formula & method & remark & result \\
\hline
the reaction RuO3* → RuO2* + O* on Al-terminated RuAl(100) & RPBE//rev-vdW-DF2 & - & barrier height from the adsorbed reactant to the transition state 0.32 eV; apparent activation barrier, referenced to the gas-phase reactant -5.01 eV \\
scission of surface-bound CH$_{3}$C(C)CHCC into surface-bound CH$_{3}$C(C)CHC and a carbon adatom on Ru(0001) & rev-vdW-DF2 & this method missed its lab check & barrier height from the adsorbed reactant to the transition state 1.14 eV \\
loss of one H atom from adsorbed CH$_{3}$NHCCH$_{2}$ to the Co/Si-terminated CoSi(100) surface, leaving CH$_{2}$CNHCH$_{2}$* and H* & rev-vdW-DF2 & this method missed its lab check & barrier height from the adsorbed reactant to the transition state 0.94 eV \\
Al(N(CH$_{3}$)$_{2}$)F$_{2}$* decomposition to Al(N(CH$_{3}$)$_{2}$)F* + F* over the Al/Ni-terminated (110) surface of NiAl & RPBE//rev-vdW-DF2 & - & barrier height from the adsorbed reactant to the transition state 0.65 eV; apparent activation barrier, referenced to the gas-phase reactant -0.49 eV \\
elementary step CO$_{2}$* + * → CO* + O* on Ir(111) & optB88-vdW//rev-vdW-DF2 & the same calculation in rev-vdW-DF2 missed its lab check & barrier height from the adsorbed reactant to the transition state 0.55 eV; apparent activation barrier, referenced to the gas-phase reactant 0.32 eV \\
elementary step MoO(OH)* + * → MoO$_{2}$* + H* on Mo(111) & rev-vdW-DF2 & this method missed its lab check & barrier height from the adsorbed reactant to the transition state 0.73 eV \\
the reaction SiFI2* → SiI2* + F* on Si-terminated CoSi2(111) & r2SCAN+rVV10//rev-vdW-DF2 & the same calculation in rev-vdW-DF2 missed its lab check & barrier height from the adsorbed reactant to the transition state 0.53 eV \\
cleavage of oxygen from surface-bound HCO, with CH and O both staying adsorbed, on θ-CuAl$_{2}$(001) terminated by aluminum & r2SCAN+rVV10//rev-vdW-DF2 & the same calculation in rev-vdW-DF2 missed its lab check & barrier height from the adsorbed reactant to the transition state 0.72 eV \\
reaction TaCp(CO)* → Ta(CO)* + (Cp)* on Al-terminated Al3Ta(110) & optB88-vdW//rev-vdW-DF2 & the same calculation in rev-vdW-DF2 missed its lab check; only an estimate, as no saddle converged & barrier height from the adsorbed reactant to the transition state 2.53 eV \\
Ni(CH$_{2}$CHCH$_{2}$)(a) → Ni(a) + CH$_{2}$CHCH$_{2}$(a) on the (111) face of NiSi exposing both Ni and Si & optB88-vdW//rev-vdW-DF2 & the same calculation in rev-vdW-DF2 missed its lab check; the saddle has no imaginary mode on a rigid slab & barrier height from the adsorbed reactant to the transition state 0.96 eV \\
the reaction SiBrCl3* → SiBrCl2* + Cl* on Si-terminated TiSi(210) (axes b < c < a) & RPBE//rev-vdW-DF2 & the reactant is unbound in this method, so this means little & barrier height from the adsorbed reactant to the transition state 0.58 eV \\
elementary step SiHCl$_{2}$* + * → SiHCl* + Cl* on Rh(211) & r2SCAN+rVV10//rev-vdW-DF2 & the same calculation in rev-vdW-DF2 missed its lab check; the slab's lower magnetic state isn't used & barrier height from the adsorbed reactant to the transition state 0.01 eV \\
W((CH$_{3}$)$_{3}$CN)* → W* + (CH$_{3}$)$_{3}$CN* on W(110) & r2SCAN+rVV10//rev-vdW-DF2 & the same calculation in rev-vdW-DF2 missed its lab check; a bond is so stretched that an adsorbate may be little more than its pieces; a ligand is bound by another atom than usual; the saddle has no imaginary mode on a rigid slab; the path may not begin at the reactant's pose & barrier height from the adsorbed reactant to the transition state 0.80 eV \\
the reaction SiCl2N(CH3)2* → SiClN(CH3)2* + Cl* on Si-terminated tetragonal WSi2(112) & RPBE//rev-vdW-DF2 & - & barrier height from the adsorbed reactant to the transition state 0.20 eV \\
reaction Si$_{2}$Cl$_{6}$(a) → SiCl$_{2}$SiCl$_{3}$(a) + Cl(a) on PtSi(011), Si termination, b < a < c axis convention & RPBE//rev-vdW-DF2 & the reactant is unbound in this method, so this means little & barrier height from the adsorbed reactant to the transition state 0.84 eV \\
Al(CH$_{2}$CHCH$_{2}$)(CH$_{3}$)$_{2}$* → Al(CH$_{2}$CHCH$_{2}$)(CH$_{3}$)* + CH$_{3}$* on Al/Co-terminated CoAl(110) & rev-vdW-DF2 & this method missed its lab check; a bond is so stretched that an adsorbate may be little more than its pieces; the path may not begin at the reactant's pose & barrier height from the adsorbed reactant to the transition state 0.36 eV \\